First-principles data

compound  symmetry  theory  result
tetragonal CuHg₂InSe₄  I4̄  r2SCAN  density 6.898 g/cm³; mean distance to the nearest neighbour 2.505 Å; lattice constant a 6.019 Å; lattice constant c 11.90 Å; mean distance from the In site to its 4 nearest neighbours 2.619 Å
TiZr4  R-3m  PBEsol  density 6.596 g/cm³; mean distance to the nearest neighbour 2.964 Å; lattice constant a 4.886 Å; lattice constant c 15.08 Å; mean distance from the Zr site to its 8 nearest neighbours 3.007 Å
monoclinic Sn₅C₃Si₂  Cm  r2SCAN  density 5.634 g/cm³; mean distance to the nearest neighbour 2.100 Å; lattice constant a 12.61 Å; lattice constant b 3.833 Å; lattice constant c 9.387 Å; β of the conventional cell 117.0 °
cubic NaKSe  F4̄3m  HSE06  density 2.397 g/cm³; mean distance to the nearest neighbour 3.166 Å; lattice constant a 7.312 Å; mean distance from the K site to its 4 nearest neighbours 3.166 Å
monoclinic ZrPtSTeSe₂  Cm  r2SCAN+D3(BJ)  density 7.121 g/cm³; mean distance to the nearest neighbour 2.531 Å; lattice constant a 12.12 Å; lattice constant b 7.505 Å; lattice constant c 8.662 Å; β of the conventional cell 134.4 °
hexagonal Ti₂HfC  P6₃/mmc  r2SCAN  density 7.756 g/cm³; mean distance to the nearest neighbour 2.360 Å; lattice constant a 3.067 Å; lattice constant c 15.05 Å; mean distance from the Hf site to its 12 nearest neighbours 3.101 Å
tetragonal LaCuSb  I4₁md  r2SCAN  density 7.217 g/cm³; mean distance to the nearest neighbour 2.819 Å; lattice constant a 4.412 Å; lattice constant c 15.33 Å; mean distance from the Cu site to its 3 nearest neighbours 2.551 Å
W2IrPt  Cmmm  r2SCAN  density 20.72 g/cm³; mean distance to the nearest neighbour 2.738 Å; lattice constant a 5.476 Å; lattice constant b 8.069 Å; lattice constant c 2.739 Å; mean distance from the Pt site to its 12 nearest neighbours 2.777 Å